DFT results

Pt6Se in R-3m, no. 166
functional: SevenNet-0 (machine-learned potential)
minimum optical phonon frequency ω_min at the Γ point (imaginary modes negative): -114.0 cm⁻¹

Co4IrNiAl2 in Cmmm, no. 65
functional: MACE-MPA-0 (machine-learned potential)
minimum optical phonon frequency ω_min at the Γ point (imaginary modes negative): 26.07 cm⁻¹

Mg2Zn2S3Te in Pmmm, no. 47
functional: PET-OMat-S (machine-learned potential)
minimum optical phonon frequency ω_min at the Γ point (imaginary modes negative): -123.1 cm⁻¹

VAu3 in Pm-3m, no. 221
functional: HSE06
minimum optical phonon frequency ω_min at the Γ point (imaginary modes negative): 74.17 cm⁻¹

C6H14O5 in C2, at 1.5 GPa
functional: PET-OMat-S+D3(BJ) (machine-learned potential)
minimum optical phonon frequency ω_min at the Γ point (imaginary modes negative): 114.0 cm⁻¹

Sc2MnRu3 in P-3m1, no. 164
functional: PET-OMat-S (machine-learned potential)
minimum optical phonon frequency ω_min at the Γ point (imaginary modes negative): 139.6 cm⁻¹

Sr4Ca2SnGeSe8 in C2/m, no. 12
functional: PET-OMat-S (machine-learned potential)
minimum optical phonon frequency ω_min at the Γ point (imaginary modes negative): -40.02 cm⁻¹

InGa2BSb4 in R3m, no. 160
functional: PBEsol
minimum optical phonon frequency ω_min at the Γ point (imaginary modes negative): 29.62 cm⁻¹

Mo2WIn3O12 in C2/m, no. 12
functional: SevenNet-l3i5 (machine-learned potential)
minimum optical phonon frequency ω_min at the Γ point (imaginary modes negative): 76.03 cm⁻¹

CsTaCl6 in F-43m
functional: PET-OMat-S (machine-learned potential)
minimum optical phonon frequency ω_min at the Γ point (imaginary modes negative): 26.92 cm⁻¹

WRu3CoSi5 in P4mm, no. 99
functional: PET-OMat-S (machine-learned potential)
minimum optical phonon frequency ω_min at the Γ point (imaginary modes negative): 58.79 cm⁻¹

NiTa3Nb2Ru6 in P4mm, no. 99
functional: SevenNet-l3i5 (machine-learned potential)
minimum optical phonon frequency ω_min at the Γ point (imaginary modes negative): -91.50 cm⁻¹

Na2SnBr4 in Cmmm, no. 65
functional: PBEsol
minimum optical phonon frequency ω_min at the Γ point (imaginary modes negative): 38.28 cm⁻¹

ZnHgSeTe in Pmm2, no. 25
functional: Stillinger-Weber (force field)
minimum optical phonon frequency ω_min at the Γ point (imaginary modes negative): 79.29 cm⁻¹

SrCF in C2/m, no. 12
functional: PET-MAD-S 1.6 (machine-learned potential)
minimum optical phonon frequency ω_min at the Γ point (imaginary modes negative): 78.96 cm⁻¹

Mn4Co8Ge3Si in R-3m, no. 166
functional: PET-OMat-S (machine-learned potential)
minimum optical phonon frequency ω_min at the Γ point (imaginary modes negative): 75.26 cm⁻¹

NbPt in Pnma, no. 62
functional: PBEsol
minimum optical phonon frequency ω_min at the Γ point (imaginary modes negative): 30.77 cm⁻¹

TiWRu3Co3 in P-4m2, no. 115
functional: MACE-MPA-0 (machine-learned potential)
minimum optical phonon frequency ω_min at the Γ point (imaginary modes negative): 118.7 cm⁻¹

Pd3Si in Pm-3m
functional: rev-vdW-DF2
minimum optical phonon frequency ω_min at the Γ point (imaginary modes negative): -50.29 cm⁻¹

TlTe (thallium monotelluride) in I4/mcm, no. 140, constrained to the TlSe lattice
functional: BLYP
minimum optical phonon frequency ω_min at the Γ point (imaginary modes negative): 19.68 cm⁻¹

MoWFe2As4 in Pm, no. 6
functional: PET-OMat-S (machine-learned potential)
minimum optical phonon frequency ω_min at the Γ point (imaginary modes negative): 83.36 cm⁻¹

Sr2Pd3Ag4 in Fmmm, no. 69
functional: PBEsol
minimum optical phonon frequency ω_min at the Γ point (imaginary modes negative): 34.45 cm⁻¹

Mn2IrN in P-6m2, no. 187
functional: SevenNet-0 (machine-learned potential)
minimum optical phonon frequency ω_min at the Γ point (imaginary modes negative): 55.40 cm⁻¹

GeSi6C6Sn in R3m, no. 160
functional: SevenNet-0 (machine-learned potential)
minimum optical phonon frequency ω_min at the Γ point (imaginary modes negative): 50.03 cm⁻¹

SrAgGe3 in I4mm, no. 107
functional: PET-OMAD-S (machine-learned potential)
minimum optical phonon frequency ω_min at the Γ point (imaginary modes negative): 63.59 cm⁻¹

C11H15CuCl2N2O2 in P1, no. 1
functional: PET-MAD-S 1.6+D3(BJ) (machine-learned potential)
minimum optical phonon frequency ω_min at the Γ point (imaginary modes negative): 39.44 cm⁻¹

Ga2Al4AsP5 in P3m1, no. 156
functional: PET-OMAD-S (machine-learned potential)
minimum optical phonon frequency ω_min at the Γ point (imaginary modes negative): 47.38 cm⁻¹

ZnSb2SeSCl2 in Cm
functional: PBEsol
minimum optical phonon frequency ω_min at the Γ point (imaginary modes negative): 40.27 cm⁻¹
energy at which optical absorption first reaches 10 per micrometre: 2.006 eV
reflectance at 589 nm: 37.11 %
RI at 589 nm: 3.976
extinction coefficient at 589 nm: 0.727
RI at 193 nm: 1.448

WPt7 in I4/mmm, no. 139
functional: GFN1-xTB (tight binding)
minimum optical phonon frequency ω_min at the Γ point (imaginary modes negative): -60.61 cm⁻¹

NiLi2Mn2O6 in R3
functional: PET-OMat-S+D3(BJ) (machine-learned potential)
minimum optical phonon frequency ω_min at the Γ point (imaginary modes negative): 101.5 cm⁻¹

Nb2MnFeIr2Al2 in P-4m2, no. 115
functional: r2SCAN
minimum optical phonon frequency ω_min at the Γ point (imaginary modes negative): 119.1 cm⁻¹

Sc2Al3BN6 in R3, no. 146
functional: PET-OMat-S (machine-learned potential)
minimum optical phonon frequency ω_min at the Γ point (imaginary modes negative): 189.7 cm⁻¹